{"formula": "CoNiB2", "sg": "Amm2", "xc": "r2SCAN", "electronic density of states near the Fermi level (within about 0.2 eV) [states/eV per atom]": 0.485, "average Fermi velocity [10⁵ m/s]": 3.500, "free-carrier plasma energy averaged over all directions [eV]": 4.989, "ρ_0λ averaged over transport directions [10⁻¹⁶ Ω m²]": 8.044}
{"formula": "Zr2Ge", "sg": "I4/mcm", "xc": "r²SCAN+SOC", "electronic density of states near the Fermi level (within about 0.2 eV) [states/eV per atom]": 0.438}
{"formula": "V3HfCN3", "sg": "I4mm", "case": "on the lattice of Ti3HfCN3", "xc": "r2SCAN", "electronic density of states near the Fermi level (within about 0.2 eV) [states/eV per atom]": 0.598, "spin polarization ratio near the Fermi energy [%]": 52.42, "highest spin magnetic moment among all atomic sites [Bohr magnetons]": 1.232}
{"formula": "VTa2Mo", "sg": "P4/mmm", "xc": "WC", "electronic density of states near the Fermi level (within about 0.2 eV) [states/eV per atom]": 1.200, "average Fermi velocity [10⁵ m/s]": 4.675}
{"formula": "ZnLaRu2Ge2", "sg": "P4mm", "case": "on the lattice of MgLaRu2Ge2", "xc": "rev-vdW-DF2", "electronic density of states near the Fermi level (within about 0.2 eV) [states/eV per atom]": 0.443}
{"formula": "Cd4S2SeTe", "sg": "I-4m2", "case": "at 1.5 GPa", "xc": "BLYP", "electronic density of states near the Fermi level (within about 0.2 eV) [states/eV per atom]": 0.263}
{"formula": "TaPd", "sg": "P4/nmm", "xc": "MS-B86bl", "electronic density of states near the Fermi level (within about 0.2 eV) [states/eV per atom]": 0.505, "average Fermi velocity [10⁵ m/s]": 4.753}
{"formula": "Pd8Te", "sg": "I4/mmm", "case": "+2% uniaxial strain along [001], other dimensions held", "xc": "vdW-DF2", "electronic density of states near the Fermi level (within about 0.2 eV) [states/eV per atom]": 1.047}
{"formula": "Fe3CuNi2Ge2", "sg": "Fmmm", "xc": "r2SCAN", "electronic density of states near the Fermi level (within about 0.2 eV) [states/eV per atom]": 0.559, "spin polarization ratio near the Fermi energy [%]": -13.54, "highest spin magnetic moment among all atomic sites [Bohr magnetons]": 2.768}
{"formula": "FeCu2Zn4", "sg": "I4/mmm", "xc": "PBEsol+SOC", "electronic density of states near the Fermi level (within about 0.2 eV) [states/eV per atom]": 0.605, "highest spin magnetic moment among all atomic sites [Bohr magnetons]": 2.200, "maximum absolute m_orb over all atomic sites [Bohr magnetons]": 0.087}
{"formula": "TiPt2Se3Te3", "sg": "P3m1", "xc": "r²SCAN+D3(BJ)", "electronic density of states near the Fermi level (within about 0.2 eV) [states/eV per atom]": 0.255}
{"formula": "Y2S", "sg": "P4/nmm", "case": "on the lattice of Sc2S", "xc": "r2SCAN", "electronic density of states near the Fermi level (within about 0.2 eV) [states/eV per atom]": 0.550, "free-carrier plasma energy averaged over all directions [eV]": 3.269, "intraband plasma energy for polarisation parallel to the basal plane [eV]": 3.453, "bare c-axis plasma frequency ω_p,c [eV]": 2.867, "ρ_0λ averaged over transport directions [10⁻¹⁶ Ω m²]": 22.24, "basal-plane resistivity scaling figure of merit (ρ_0λ) [10⁻¹⁶ Ω m²]": 20.30}
{"formula": "Nb4PdAg", "sg": "Cmmm", "case": "on the lattice of Zr4PdAg", "xc": "PBEsol", "electronic density of states near the Fermi level (within about 0.2 eV) [states/eV per atom]": 1.859}
{"formula": "FePt2Ni", "sg": "P4/mmm", "case": "-0.5% biaxial strain in the (001) plane", "xc": "LDA", "electronic density of states near the Fermi level (within about 0.2 eV) [states/eV per atom]": 1.097, "average Fermi velocity [10⁵ m/s]": 2.824, "spin polarization ratio near the Fermi energy [%]": -55.19, "highest spin magnetic moment among all atomic sites [Bohr magnetons]": 2.925, "E_strained − E_unstrained [meV atom⁻¹]": 0.746, "half-trace of the in-plane stress tensor (compression negative) [GPa]": -1.768}
{"formula": "In4Bi", "sg": "P-3m1", "case": "-0.8% uniaxial strain along [1-100]", "xc": "r2SCAN", "electronic density of states near the Fermi level (within about 0.2 eV) [states/eV per atom]": 0.418, "E_strained − E_unstrained [meV atom⁻¹]": 0.062, "uniaxial stress (tension positive) [GPa]": -0.083}
{"formula": "TaCu3", "sg": "P63/mmc", "xc": "HSE06", "electronic density of states near the Fermi level (within about 0.2 eV) [states/eV per atom]": 0.614}
{"formula": "CaPdZnGe", "sg": "R3m", "xc": "rVV10", "electronic density of states near the Fermi level (within about 0.2 eV) [states/eV per atom]": 0.464, "average Fermi velocity [10⁵ m/s]": 5.574}
{"formula": "VNb5", "sg": "Cmmm", "case": "at 7.5 GPa", "xc": "vdW-DF-cx", "electronic density of states near the Fermi level (within about 0.2 eV) [states/eV per atom]": 1.535}
{"formula": "HfRu2B2", "sg": "I4/mmm", "xc": "PBEsol", "electronic density of states near the Fermi level (within about 0.2 eV) [states/eV per atom]": 0.615, "G_Hill [GPa]": 97.29, "VRH Young's modulus [GPa]": 259.6, "elastic stiffness coefficient c11 [GPa]": 348.9, "elastic stiffness coefficient c12 [GPa]": 205.7, "elastic stiffness coefficient c13 [GPa]": 219.6}
{"formula": "CrAg3S4", "sg": "P-43m", "case": "on the lattice of CrAg3Se4", "xc": "HSE06", "electronic density of states near the Fermi level (within about 0.2 eV) [states/eV per atom]": 0.557, "spin polarization ratio near the Fermi energy [%]": 8.38, "highest spin magnetic moment among all atomic sites [Bohr magnetons]": 2.138}
{"formula": "CaMgAgGa", "sg": "F-43m", "xc": "MS2", "electronic density of states near the Fermi level (within about 0.2 eV) [states/eV per atom]": 0.463, "average Fermi velocity [10⁵ m/s]": 7.694}
{"formula": "Mo3Si4", "sg": "I4/mmm", "xc": "r2SCAN", "electronic density of states near the Fermi level (within about 0.2 eV) [states/eV per atom]": 0.243}
{"formula": "Hf2MnRh", "sg": "P4/mmm", "xc": "r²SCAN-L", "electronic density of states near the Fermi level (within about 0.2 eV) [states/eV per atom]": 0.253}
{"formula": "CaNi2SiAs", "sg": "I4mm", "xc": "WC", "electronic density of states near the Fermi level (within about 0.2 eV) [states/eV per atom]": 0.641}